Formula, Space group, System, Theory, Computed band gap [eV]
SnMgTe2, No. 166, P = 3 GPa, DFT (PBE), 0.00
KAgH2O2, No. 28, -, HSE06@PBE, 2.75